Calculated properties

CoFeCuGe2 (P2/c, No. 13), Au(Cu), 1 out of 6 by DFT-LDA (remark: doubtful: it includes the strain energy of another functional's geometry) → substitution energy 0.6 eV
HfAt4 (P-1, No. 2), Bi(Hf), 1 out of 6 by OFR2 (remark: doubtful: it includes the strain energy of another functional's geometry) → substitution energy 2.8 eV
ordered Ba0.5Ca0.5As (P-6m2, No. 187), Ge(As), 1 out of 16 by MACE-MPA-0 (machine-learned potential) → substitution energy 1.2 eV
1T-NbS2 (P-3m1), O substituting for S, 1 in 18 by rVV10 → substitution energy -1.9 eV
La4SbSe3 (Pmmm, No. 47), S(Se) (site 2 of 2), 1 out of 12 by DFT (PBEsol) → substitution energy -0.2 eV
AlZnAg2Te4 (I-4, No. 82), In(Al), 1 out of 4 by HSE06 hybrid DFT → substitution energy 0.3 eV
Ni2In3 (P-3m1), Mn substituting for In (11-fold site), 1 in 18 by DFT (PBEsol) → substitution energy 0.9 eV
Cu5Sn (F-43m), Zn substituting for Sn, 1 in 4 by DFT-LDA (remark: doubtful: it includes the strain energy of another functional's geometry) → substitution energy 0.4 eV
Zr3Sc2CaN6 (P-1, No. 2), Ti(Zr) (site 2 of 2), 1 out of 9 by MACE-MPA-0 (machine-learned potential) → substitution energy 0.5 eV
Zn3AuBa2 (Fmmm, No. 69), Ga(Au), 1 out of 4 by HSE06 hybrid DFT (remark: doubtful) → substitution energy 0.5 eV
ZnCa3N (Pm-3m, No. 221), As(N), 1 out of 8 by r2SCAN meta-GGA (remark: doubtful) → substitution energy 0.9 eV
MnMg3O4 (Cmmm, No. 65), Ni(Mn), 1 out of 8 by r2SCAN meta-GGA → substitution energy 1.3 eV
PtHf2S6 (P-3m1, No. 164), P(S) (site 3 of 3), 1 out of 24 by DFT (PBEsol) (remark: doubtful: it includes the strain energy of another functional's geometry) → substitution energy 2.5 eV
beta-TaNO (P21/c), Li substituting for Ta, 1 in 8 by DFT-LDA (remark: doubtful: it includes the strain energy of another functional's geometry) → substitution energy 6.8 eV
Pd2LaGe (Pnma, No. 62), Cu(Pd), 1 out of 16 by rev-vdW-DF2 (remark: doubtful: it includes the strain energy of another functional's geometry) → substitution energy 1.0 eV
magnesium orthogermanate (Fd-3m, No. 227), Lu(Mg), 1 out of 8 by HSE06 hybrid DFT (remark: doubtful: it includes the strain energy of another functional's geometry) → substitution energy 1.2 eV
RhNiCu6 (P4/mmm), Li substituting for Cu (next to 8 Cu and 4 Rh), 1 in 24 by PET-OMat-S (machine-learned potential) → substitution energy -0.4 eV
6R-tantalum diselenide, Ru(Ta) (site 1 of 2), 1 out of 8 by rVV10 → substitution energy 0.7 eV
tetragonal PbTiO3 (P4mm), As substituting for O (1-fold site), 1 in 18 by r2SCAN meta-GGA → substitution energy 6.2 eV
LaPdGa (P31m), Al substituting for Ga, 1 in 9 by HSE06 hybrid DFT → substitution energy 0.1 eV
AlNiRuTi (F-43m, No. 216), Mn(Ni), 1 out of 8 by SevenNet-l3i5 (machine-learned potential) → substitution energy -0.3 eV
copper aluminate (I4_1/amd, No. 141), Cd(Cu), 1 out of 4 by r2SCAN meta-GGA (remark: doubtful: the cells may differ in a second way, such as a distortion that only some of them made, so their differences needn't come from the stated change) → substitution energy -1.6 eV
V6RhSi (Pm-3), Sn substituting for Si, 1 in 4 by rev-vdW-DF2 (remark: doubtful: it includes the strain energy of another functional's geometry) → substitution energy 2.1 eV
ordered In0.75Al0.25As0.25Sb0.75 (Pmm2, No. 25), Ge(Al), 1 out of 4 by DFT (PBEsol) (remark: doubtful) → substitution energy 0.9 eV
CsGaSe2 (C2/c), In substituting for Ga, 1 in 8 by MS0 (remark: doubtful: it includes the strain energy of another functional's geometry) → substitution energy 0.3 eV
ordered Mg0.125Zn0.875O (R3m, No. 160), Sn(Zn) (site 4 of 7), 1 out of 21 by r2SCAN meta-GGA → substitution energy 2.0 eV
GeSb2Te4 (R3m), Ti substituting for Sb (site 1 of 2), 1 in 8 by rVV10 → substitution energy -0.9 eV
Zn3SbI3 (Pm, No. 6), As(Sb), 1 out of 4 by r2SCAN meta-GGA → substitution energy -0.5 eV
SnNi2Sb (Pmmn, No. 59), Cd(Sb), 1 out of 8 by r2SCAN meta-GGA → substitution energy 0.7 eV
β-lithium orthotantalate (C2/c, No. 15), Re(Ta), 1 out of 4 by optB88-vdW (remark: doubtful: it includes the strain energy of another functional's geometry) → substitution energy 6.1 eV
Mg2Ni3In3 (P63/mcm), Cd substituting for In, 1 in 12 by BLYP (remark: doubtful: it includes the strain energy of another functional's geometry) → substitution energy 0.3 eV
β-gallium(II) selenide (P6_3/mmc, No. 194), Ir(Ga), 1 out of 16 by DFT-LDA (remark: doubtful: it includes the strain energy of another functional's geometry) → substitution energy 2.5 eV